{"formula": "fcc Ir Σ3(112)[1-10] symmetric tilt GB with Ag solute", "case": "dopant on Ir site, 2.76 dopant atoms/nm²", "xc": "DFT-r2SCAN", "d_min(Ag-Ir) [Å]": 2.70, "Bader charge of the Ag solute [e]": 0.23, "solute-induced expansion normal to the boundary (relative to the clean boundary) [Å]": 0.05}
{"formula": "In-Ga-Zn oxide (amorphous, 2:3:1 metal atomic ratio)", "case": "Zn atom (bonded to 5 O; to 4 O without the defect; 3.43 Å from the defect) at an O vacancy with one H 2.9 Å away (charge -1; as H on metal; the missing O was bonded to 2 In and 2 Ga; the metals nearest to the vacant site are Zn at 0.9 Å, In at 2.2 Å, In at 2.4 Å, Ga at 2.6 Å and Zn at 3.4 Å)", "xc": "DFT-r2SCAN", "remark": "not checked against measurements; a learned potential made the glass; metals trap two of the electrons, and in HSE06 such forms are almost never as stable as charge +1; without the cell's charged background, about 0.2 eV higher per unit of positive charge; with the core hole its sign may differ", "Zn 1s BE shift (initial state only) vs. mean Zn BE of the defect-free film [eV]": -0.14, "initial-state Zn 1s core-level binding energy shift relative to the same atom in the defect-free structure [eV]": 0.40}
{"formula": "orthorhombic Pca2₁ ZrO2", "case": "(011) film, biaxial strain ε = +2%, uniform switching, tetragonal pathway", "xc": "r²SCAN+rVV10", "remark": "not checked against measurements", "ferroelectric switching barrier [meV per formula unit]": 43.6, "P_sp (half the switching charge along c) [μC/cm2]": 47.7, "projection of the spontaneous electric polarisation onto the film normal [μC/cm2]": 33.0}
{"formula": "epi-Si0.5Ge0.5 on (001) Si with no strain relaxation", "case": "Ge atom (bonded to 1 Si at 2.41 Å and 2 Ge at 2.46 to 2.52 Å; 2.1 Å from the defect's centre; 6.2 Å into the Si0.5Ge0.5 from the interface) at a Si vacancy (charge -1; spin moment 1 μB; 4.9 Å into the Si0.5Ge0.5 from the interface) in a stack", "xc": "PBEsol ΔSCF on HSE06 geometries", "remark": "atoms' shifts narrowly missed their lab check; one small model of the interface", "initial-state term of ΔE_B(Ge 2p) relative to the same atom in the defect-free model [eV]": -0.47, "screening part of the defect-induced Ge 2p core-level shift (same atom, with vs. without the defect) [eV]": -0.19}
{"formula": "reaction Rh(hfac)(CO)* → Rh(hfac)* + CO* on Rh(100)", "case": "hfac: hexafluoroacetylacetonate", "xc": "harmonic transition-state theory on RPBE//rev-vdW-DF2", "log10 of the forward rate constant in s⁻¹ at 200 °C": 7.9, "log10 of the forward rate constant in s⁻¹ at 300 °C": 8.8, "log10 of the forward rate constant in s⁻¹ at 400 °C": 9.4}
{"formula": "monolayer SnSiSSe in the SnS structure (Si, Se above, Sn, S below)", "case": "uniform polarization reversal at fixed lattice", "xc": "DFT-r2SCAN", "remark": "not checked against measurements; the gap closes away from the polar form, so it's sensitive to the k-mesh", "switching energy barrier [meV per 4-atom cell]": 637.37}
{"formula": "thermal ALD of Mo2N on Mo/N-terminated β-Mo2N(001) from Mo(CO)6, then (CH3)3CNH2", "case": "doses: 10 Pa for 2 s then 100 Pa for 10 s, with 5 s purges", "xc": "a mean-field microkinetic model on rev-vdW-DF2 (worse than guessing on published processes)", "remark": "this model missed its lab check; the model lacks some of a nitride's states, so a lack of growth may be false; growth from the precursor alone may be false; the model has no sink for the precursor's carbon, so any that stays limits growth; no growth of Mo2N, with solid C favoured; that may be false, as this functional puts deposition too far uphill", "net Mo GPC at 100 °C [atoms/nm²]": 0.00, "net N GPC at 100 °C [atoms/nm²]": 0.00, "net Mo GPC at 200 °C [atoms/nm²]": 0.062, "net N GPC at 200 °C [atoms/nm²]": 0.00}
{"formula": "SiH3SiH2* on Ni/Si-terminated NiSi(111) precovered with 7.8 Ni*/nm²", "case": "simulation cell of 1.16 nm² in the surface plane", "xc": "optB88-vdW//rev-vdW-DF2", "remark": "the same calculation in rev-vdW-DF2 missed its lab check on clean surfaces; an adsorbate has partly split; an adsorbed state may be short-lived", "reaction energy of formation from gaseous SiH4 and gaseous H2 [eV]": -2.47, "ΔE_ads relative to the clean surface (positive = weaker adsorption) [eV]": -1.46}
{"formula": "adsorbate-free wurtzite-type ZnO(10-10)", "case": "etch step *OH + *OH → *O + H2O(g) (H2O forming from OH and a neighbouring OH; once the site has reacted with 2 HBr), periodic slab with a lateral area of 1.34 nm²", "xc": "r²SCAN+rVV10", "remark": "not checked against measurements; the initial surface may have a lower form", "rxn energy (to sep. products) [eV]": 2.23, "reaction energy to the adsorbed products, before desorption [eV]": 1.21}
{"formula": "amorphous Ta2O5 with 4.7 OH per nm²", "case": "N atom (in C4H13N2OTi; bonded to 2 C and Ti) of the adsorbed product of the step O-Ti(NMe2)3* + H2O → O-Ti(NMe2)2(OH)* + HNMe2 (earlier: Ti(NMe2)4 binds at O-H and loses NMe2 as HNMe2), coverage 0.79 per nm²", "xc": "r²SCAN ΔSCF on r²SCAN+rVV10 geometries", "remark": "not checked against measurements; one small patch, and a learned potential made the glass; the surface is metastable, as it has a lower form; the product may have lower forms", "N 1s binding energy shift relative to N bonded to 2 C and Ti in gas-phase TDMAT [eV]": 0.03, "initial-state part of the N 1s shift (relative to N bonded to 2 C and Ti in gaseous Ti(NMe2)4) [eV]": 1.01, "final-state (screening) part of the N 1s shift (relative to N bonded to 2 C and Ti in gaseous Ti(NMe2)4) [eV]": -0.98}
{"formula": "otherwise H-passivated (110) surface of Si", "case": "band of the bend of SiH bonded to three Si (8 modes per cell) beside the reacting site before the step GaCl3(g) → GaCl2* + Cl* (at two bonded surface atoms (bare Si and bare Si)), lateral cell size 1.3 nm²", "xc": "DFT-PBEsol", "remark": "not checked against measurements", "infrared band strength per cell for out-of-plane polarisation [km/mol]": 3.2}
{"formula": "fluorinated α-Al2O3(0001), with 15.3 bridging F per nm²", "case": "recoil ejection of F from the surface, kick 50° from the outward normal at a random open azimuth to the F atom, which has 2 F-Al bonds to the surface and is outermost, 1.37 nm² cell at 0 K", "xc": "r²SCAN molecular dynamics", "remark": "not checked against measurements", "estimated outward kinetic energy of the ejected F atom after a recoil of 13.18 eV [eV]": 0.00, "estimated outward kinetic energy of the ejected F atom after a recoil of 17.56 eV [eV]": 3.25}
{"formula": "interstitial F at the Σ7 (321)[-111] symmetric tilt grain boundary in CsCl-type NiAl", "case": "1.09 solute atoms per nm²", "xc": "r²SCAN + Landauer transport", "remark": "this method missed its lab check on pure metals' clean boundaries; may not be converged", "ΔRA relative to the clean boundary [fΩ m²]": 0.117}
{"formula": "monoclinic hafnium dioxide", "case": "Ag_Hf, charge -2, spin 1/2, about C1 symmetry, nucleus: Ag with 4 O at 2.06 to 2.23 Å, part of the defect and with the most spin", "xc": "DD-PBE0 on HSE06 geometries", "spin density integrated over the atom's Voronoi cell [electrons]": 0.526}
{"formula": "rock salt-type Zn0.67Mg0.33O:Sr (4.17% of cations)", "case": "no applied stress, one SQS realization with cell contents Zn30Mg16Sr2O48", "xc": "DFT-PBEsol", "remark": "not checked against measurements", "a-axis lattice parameter [Å]": 4.291}
{"formula": "the reaction Ru(C6H6)(chd)* → Ru(C6H6)* + chd* on Ru(10-15) precovered with 11.8 H per nm²", "case": "1.69 nm² cell, chd: 1,3-cyclohexadiene", "xc": "harmonic transition-state theory on RPBE//rev-vdW-DF2", "remark": "an adsorbate's ring lies on the surface, and has nearly left its metal; DFT didn't follow the whole path; may be too fast, as any rise to the separated fragments isn't counted; the reactant is unbound in this method, so this means little", "log10 of the forward rate constant in s⁻¹ at 200 °C": 7.8, "log10 of the forward rate constant in s⁻¹ at 300 °C": 8.8, "log10 of the forward rate constant in s⁻¹ at 400 °C": 9.6}